Calculated properties

monoclinic NiPt₃W (space group C2/c), (010) face, thickness t = 13.7 Å
functional: WC
D(E) averaged from about 0.2 eV below to about 0.2 eV above E_F: 0.909 states/eV per atom

W3Cr2 (space group P4/mmm), (001) surface, 7.6 Å film
functional: GGA-PBEsol
D(E) averaged from about 0.2 eV below to about 0.2 eV above E_F: 1.164 states/eV per atom

Hf4Fe (space group I4/m), (100) surface, 11.5 Å film
functional: MGGAC
D(E) averaged from about 0.2 eV below to about 0.2 eV above E_F: 0.842 states/eV per atom
spin polarisation of the electronic states near the Fermi level: -0.78 %
largest single-site spin moment (m_max): 1.328 μB

Ni2AsSe2 (space group P63/mmc)
functional: DFT-LDA
D(E) averaged from about 0.2 eV below to about 0.2 eV above E_F: 0.549 states/eV per atom

GeScTb, (001) slab, ~8 Å thick, outermost Tb replaced by Y
functional: HSE
D(E) averaged from about 0.2 eV below to about 0.2 eV above E_F: 1.060 states/eV per atom

orthorhombic Cu₂La₃Sn₂ (space group Immm), (100) face, thickness t = 8.8 Å
functional: r²SCAN+D3(BJ)-ATM
D(E) averaged from about 0.2 eV below to about 0.2 eV above E_F: 0.706 states/eV per atom
spin polarisation of the electronic states near the Fermi level: 34.88 %
largest single-site spin moment (m_max): 0.210 μB

monoclinic AsPtSb (space group P2₁/c), (001) face, thickness t = 6.3 Å
functional: r²SCAN
D(E) averaged from about 0.2 eV below to about 0.2 eV above E_F: 0.390 states/eV per atom

Al₂NbTa₂, (100) slab, ~14 Å thick, indexed on the ordered crystal's axes, outermost Al replaced by In
functional: HSE
D(E) averaged from about 0.2 eV below to about 0.2 eV above E_F: 0.419 states/eV per atom

Ru (space group R-3m), (0001) surface, 4.3 Å film
functional: optB86b-vdW
D(E) averaged from about 0.2 eV below to about 0.2 eV above E_F: 1.421 states/eV per atom

tetragonal GaIr₂SiY (space group P4/nmm), (100) face, thickness t = 8.1 Å
functional: r²SCAN+SOC
D(E) averaged from about 0.2 eV below to about 0.2 eV above E_F: 0.591 states/eV per atom

orthorhombic Bi₂La₃Te (space group Immm), (010) face, thickness t = 9.8 Å
functional: GGA-PBEsol
remark: doubtful
D(E) averaged from about 0.2 eV below to about 0.2 eV above E_F: 0.355 states/eV per atom

Sc5Fe (space group C2/m)
functional: r²SCAN+rVV10
D(E) averaged from about 0.2 eV below to about 0.2 eV above E_F: 1.048 states/eV per atom

rhombohedral Au₃Pt (space group R3̄m), (112̄0) face, thickness t = 4.3 Å
functional: r²SCAN+SOC
remark: doubtful
D(E) averaged from about 0.2 eV below to about 0.2 eV above E_F: 0.626 states/eV per atom

tetragonal GeIrPd (space group P4/nmm)
functional: WC
D(E) averaged from about 0.2 eV below to about 0.2 eV above E_F: 0.656 states/eV per atom

Ni2Al5, (001) film, about 10 Å thick, with In for the outermost Al
functional: DFT-LDA
remark: doubtful
D(E) averaged from about 0.2 eV below to about 0.2 eV above E_F: 0.389 states/eV per atom

Sc3Zr, (0001) film, about 8 Å thick, with Y for the outermost Sc
functional: MGGAC
D(E) averaged from about 0.2 eV below to about 0.2 eV above E_F: 1.286 states/eV per atom

hexagonal BaZn (space group P6₃/mmc)
functional: BEEF-vdW
D(E) averaged from about 0.2 eV below to about 0.2 eV above E_F: 0.821 states/eV per atom

orthorhombic titanium monoboride (TiB) (space group Cmcm), (100) face, thickness t = 8.1 Å
functional: HSE
D(E) averaged from about 0.2 eV below to about 0.2 eV above E_F: 0.370 states/eV per atom

cubic vanadium (V) (space group Im3̄m), (111) face, thickness t = 7.7 Å
functional: r²SCAN+D3(BJ)
D(E) averaged from about 0.2 eV below to about 0.2 eV above E_F: 1.476 states/eV per atom

tetragonal Al₄HfIr₅ (space group P4/mmm), (110) face, thickness t = 6.3 Å
functional: r²SCAN
D(E) averaged from about 0.2 eV below to about 0.2 eV above E_F: 0.557 states/eV per atom

dysprosium monoselenide (DySe), (001) slab, ~12 Å thick, outermost Dy replaced by Y
functional: r²SCAN
remark: doubtful: the cells may be in different spin or electronic states, so their differences needn't come from the stated change
D(E) averaged from about 0.2 eV below to about 0.2 eV above E_F: 1.764 states/eV per atom
spin polarisation of the electronic states near the Fermi level: -74.60 %
largest single-site spin moment (m_max): 4.431 μB

hexagonal Pd₆SnTe₂ (space group P6̄2m), (101̄0) face, thickness t = 19.3 Å
functional: SOGGA
D(E) averaged from about 0.2 eV below to about 0.2 eV above E_F: 0.453 states/eV per atom

Al₄BaGa₂, (110) slab, with a thickness of about 9 Å, orientation given in the ordered crystal's own axes
functional: r²SCAN
remark: doubtful
D(E) averaged from about 0.2 eV below to about 0.2 eV above E_F: 0.333 states/eV per atom

monoclinic Cu₂GaY₂ (space group C2/c)
functional: optPBE-vdW
D(E) averaged from about 0.2 eV below to about 0.2 eV above E_F: 0.760 states/eV per atom

PtSc₂Sn, (110) slab, ~9 Å thick, indexed on the ordered crystal's axes, outermost Sc replaced by Zr
functional: MS-B86bl
D(E) averaged from about 0.2 eV below to about 0.2 eV above E_F: 0.883 states/eV per atom

hexagonal Al₃MnSi₂Zr₃ (space group P6̄2m), (101̄0) face, thickness t = 5.7 Å
functional: r²SCAN+rVV10
D(E) averaged from about 0.2 eV below to about 0.2 eV above E_F: 0.589 states/eV per atom

trigonal Al₂Hf₃Nb (space group P3̄m1), (101̄0) face, thickness t = 8.3 Å
functional: r²SCAN
D(E) averaged from about 0.2 eV below to about 0.2 eV above E_F: 0.851 states/eV per atom

CeSn (space group P63/mmc), (10-10) surface, 15.1 Å film
functional: GGA-PBEsol
D(E) averaged from about 0.2 eV below to about 0.2 eV above E_F: 3.152 states/eV per atom

VRh2Pt (space group Ama2)
functional: r²SCAN
D(E) averaged from about 0.2 eV below to about 0.2 eV above E_F: 0.725 states/eV per atom

hexagonal PdPt (space group P6̄m2), (112̄0) face, thickness t = 6.8 Å
functional: HSE
remark: doubtful
D(E) averaged from about 0.2 eV below to about 0.2 eV above E_F: 1.015 states/eV per atom

ZrV2Ga4 (space group I4/mmm)
functional: DFT-LDA
D(E) averaged from about 0.2 eV below to about 0.2 eV above E_F: 0.368 states/eV per atom

B19 IrW
functional: r²SCAN
D(E) averaged from about 0.2 eV below to about 0.2 eV above E_F: 0.592 states/eV per atom
⟨v_F⟩: 6.028 10⁵ m/s